Calculated properties

free pair of neutral hydrogen and gold atoms, lowest-energy state found, μ > 0 for Au(δ+) polarity by scalar-relativistic r2SCAN → dipole moment with the atoms 1.3 Å apart 1.11 D
an isolated pair of neutral He and Ta atoms, lowest electronic state found, positive if the Ta end is positive by scalar-relativistic r2SCAN → dipole moment with the atoms 0.35 Å apart 0.30 D, dipole moment with the atoms 0.4 Å apart 0.27 D, dipole moment with the atoms 0.45 Å apart 0.77 D, dipole moment with the atoms 0.5 Å apart 0.93 D, dipole moment with the atoms 0.6 Å apart 1.25 D, dipole moment with the atoms 0.7 Å apart 1.47 D
gaseous Ta(NtBu)(NH2)2, name: diamido(tert-butylimido)tantalum by ωB97M-V without VV10//ωB97X-D3(BJ) → dipole moment μ 2.12 D
free pair of neutral neon and calcium atoms, lowest-energy state found, μ > 0 for Ca(δ+) polarity by scalar-relativistic r2SCAN → dipole moment with the atoms 1.5 Å apart -1.40 D, dipole moment with the atoms 1.6 Å apart -1.53 D, dipole moment with the atoms 1.8 Å apart -1.76 D, dipole moment with the atoms 2 Å apart -1.90 D, dipole moment with the atoms 2.2 Å apart -1.92 D, dipole moment with the atoms 2.4 Å apart -1.81 D
gaseous MgCp(OH) by PBE0-D3(BJ) → molecular dipole moment 1.39 D, highest occupied molecular orbital (HOMO) energy -7.00 eV, calculated HOMO-LUMO energy gap 6.36 eV, zero-point vibrational correction 251.7 kJ mol⁻¹, standard molar entropy S°_m(298 K) 359 J/(mol K), harmonic frequency of the strongest IR band 815 cm-1
gaseous BMe by PBE0-D3(BJ) → molecular dipole moment 2.92 D, highest occupied molecular orbital (HOMO) energy -6.15 eV, calculated HOMO-LUMO energy gap 4.74 eV, zero-point vibrational correction 91.4 kJ mol⁻¹, standard molar entropy S°_m(298 K) 223 J/(mol K), harmonic frequency of the strongest IR band 1289 cm-1
gaseous CoH(CO)4 by PBE0-D3(BJ) → molecular dipole moment 0.28 D, highest occupied molecular orbital (HOMO) energy -7.67 eV, calculated HOMO-LUMO energy gap 6.71 eV, zero-point vibrational correction 109.7 kJ mol⁻¹, standard molar entropy S°_m(298 K) 398 J/(mol K), harmonic frequency of the strongest IR band 2136 cm-1
free pair of neutral gallium and tantalum atoms, lowest-energy state found, μ > 0 for Ta(δ+) polarity by scalar-relativistic r2SCAN → dipole moment with the atoms 1.4 Å apart 2.74 D, dipole moment with the atoms 1.5 Å apart 2.56 D, dipole moment with the atoms 1.6 Å apart 2.30 D, dipole moment with the atoms 1.8 Å apart 1.78 D, dipole moment with the atoms 2 Å apart 2.07 D, dipole moment with the atoms 2.2 Å apart 1.59 D
gaseous GaMe2(CH2SiMe3), name: dimethyl(trimethylsilylmethyl)gallium by ωB97M-V without VV10//ωB97X-D3(BJ) → dipole moment μ 0.30 D
free pair of neutral silicon and bismuth atoms, lowest-energy state found, μ > 0 for Bi(δ+) polarity by scalar-relativistic r2SCAN → dipole moment with the atoms 2 Å apart 0.23 D, dipole moment with the atoms 2.2 Å apart 0.23 D
gaseous IrClBr2, name: dibromochloroiridium by ωB97M-V without VV10//ωB97X-D3(BJ) → dipole moment μ 0.74 D
gaseous [ZnCl2]2 by PBE0-D3(BJ) → molecular dipole moment 0.00 D, highest occupied molecular orbital (HOMO) energy -8.93 eV, calculated HOMO-LUMO energy gap 7.01 eV, zero-point vibrational correction 14.7 kJ mol⁻¹, standard molar entropy S°_m(298 K) 416 J/(mol K), harmonic frequency of the strongest IR band 434 cm-1
gaseous Ga(NHMe)3 by PBE0-D3(BJ) → molecular dipole moment 0.62 D, highest occupied molecular orbital (HOMO) energy -6.08 eV, calculated HOMO-LUMO energy gap 5.73 eV, zero-point vibrational correction 423.6 kJ mol⁻¹, standard molar entropy S°_m(298 K) 451 J/(mol K), harmonic frequency of the strongest IR band 2992 cm-1
gaseous Te(NMe2), name: (dimethylamido)tellurium by ωB97M-V without VV10//ωB97X-D3(BJ) → dipole moment μ 1.99 D
gaseous MgClBr by PBE0-D3(BJ) → molecular dipole moment 0.21 D, highest occupied molecular orbital (HOMO) energy -8.52 eV, calculated HOMO-LUMO energy gap 6.66 eV, zero-point vibrational correction 6.2 kJ mol⁻¹, standard molar entropy S°_m(298 K) 287 J/(mol K), harmonic frequency of the strongest IR band 581 cm-1
gaseous [LuEt3]2 by PBE0-D3(BJ) → molecular dipole moment 0.55 D, highest occupied molecular orbital (HOMO) energy -5.74 eV, calculated HOMO-LUMO energy gap 5.29 eV, zero-point vibrational correction 990.7 kJ mol⁻¹, standard molar entropy S°_m(298 K) 759 J/(mol K), harmonic frequency of the strongest IR band 3062 cm-1
gaseous Zn(tmeda)(C8H4F3O2S)2 (C8H4F3O2S has SMILES O=C(C=C([O-])C(F)(F)F)c1cccs1), from the crystal with space group P21/c, 4 formula units per primitive cell by rev-vdW-DF2 → μ 0.71 D, lowest normal-mode frequency (harmonic) 8 cm-1, mean Zn-O bond length 2.095 Å, mean Zn-N bond length 2.196 Å
an isolated pair of neutral Co and Br atoms, lowest electronic state found, positive if the Br end is positive by scalar-relativistic r2SCAN → dipole moment with the atoms 0.6 Å apart 2.58 D, dipole moment with the atoms 0.7 Å apart 1.83 D, dipole moment with the atoms 0.8 Å apart 0.15 D, dipole moment with the atoms 0.9 Å apart -0.75 D, dipole moment with the atoms 1 Å apart 0.31 D, dipole moment with the atoms 1.1 Å apart -0.26 D
gaseous SBr2 by PBE0-D3(BJ) → molecular dipole moment 0.02 D, highest occupied molecular orbital (HOMO) energy -7.00 eV, calculated HOMO-LUMO energy gap 4.14 eV, zero-point vibrational correction 5.9 kJ mol⁻¹, standard molar entropy S°_m(298 K) 304 J/(mol K), harmonic frequency of the strongest IR band 431 cm-1
gaseous Ru(cyclo[CHCHCHCHN])(OSi(NH2)3) by ωB97X-D3(BJ) → μ 1.98 D
an isolated pair of neutral H and Kr atoms, lowest electronic state found, positive if the Kr end is positive by scalar-relativistic r2SCAN → dipole moment with the atoms 1.2 Å apart 1.32 D, dipole moment with the atoms 1.3 Å apart 1.41 D, dipole moment with the atoms 1.4 Å apart 1.43 D, dipole moment with the atoms 1.5 Å apart 1.39 D, dipole moment with the atoms 1.6 Å apart 1.31 D, dipole moment with the atoms 1.8 Å apart 1.08 D
gaseous Sb(SMe)3 by PBE0-D3(BJ) → molecular dipole moment 1.05 D, highest occupied molecular orbital (HOMO) energy -6.61 eV, calculated HOMO-LUMO energy gap 5.23 eV, zero-point vibrational correction 307.4 kJ mol⁻¹, standard molar entropy S°_m(298 K) 485 J/(mol K), harmonic frequency of the strongest IR band 3058 cm-1
gaseous ZrCl4(C2H4) by PBE0-D3(BJ) → molecular dipole moment 2.88 D, highest occupied molecular orbital (HOMO) energy -8.72 eV, calculated HOMO-LUMO energy gap 6.06 eV, zero-point vibrational correction 153.0 kJ mol⁻¹, standard molar entropy S°_m(298 K) 458 J/(mol K), harmonic frequency of the strongest IR band 413 cm-1
gaseous SnHCl2, name: dichlorohydridotin by ωB97M-V without VV10//ωB97X-D3(BJ) → dipole moment μ 2.60 D
gaseous Ca(mmp)2, mmp: 1-methoxy-2-methyl-2-propoxo by PBE0-D3(BJ) → molecular dipole moment 3.33 D, highest occupied molecular orbital (HOMO) energy -5.88 eV, calculated HOMO-LUMO energy gap 5.43 eV, zero-point vibrational correction 829.3 kJ mol⁻¹, standard molar entropy S°_m(298 K) 602 J/(mol K), harmonic frequency of the strongest IR band 1142 cm-1
gaseous ZrCpMe3, name: (cyclopentadienyl)trimethylzirconium by ωB97M-V without VV10//ωB97X-D3(BJ) → dipole moment μ 1.36 D
gaseous SiCl3(OiPr) by PBE0-D3(BJ) → molecular dipole moment 2.27 D, highest occupied molecular orbital (HOMO) energy -8.84 eV, calculated HOMO-LUMO energy gap 8.41 eV, zero-point vibrational correction 275.1 kJ mol⁻¹, standard molar entropy S°_m(298 K) 432 J/(mol K), harmonic frequency of the strongest IR band 1088 cm-1
gaseous MoH(SiHCl2)Cp(CO)(NO) by ωB97X-D3(BJ) → μ 4.98 D
gaseous V(NMe2)3, name: tris(dimethylamido)vanadium by ωB97M-V without VV10//ωB97X-D3(BJ) → dipole moment μ 0.69 D
gaseous ScCl3(NHMe2), name: trichloro(dimethylamine)scandium by ωB97M-V without VV10//ωB97X-D3(BJ) → dipole moment μ 5.94 D
an isolated pair of neutral C and Ir atoms, lowest electronic state found, positive if the Ir end is positive by scalar-relativistic r2SCAN → dipole moment with the atoms 1.1 Å apart 0.09 D, dipole moment with the atoms 1.2 Å apart 0.67 D, dipole moment with the atoms 1.3 Å apart 1.18 D, dipole moment with the atoms 1.4 Å apart 1.59 D
gaseous Ga(nacnac)3, nacnac: N,N'-dimethyl-2,4-pentanediiminato by PBE0-D3(BJ) → molecular dipole moment 0.06 D, highest occupied molecular orbital (HOMO) energy -4.98 eV, calculated HOMO-LUMO energy gap 4.51 eV, zero-point vibrational correction 1535.9 kJ mol⁻¹, standard molar entropy S°_m(298 K) 822 J/(mol K), harmonic frequency of the strongest IR band 1587 cm-1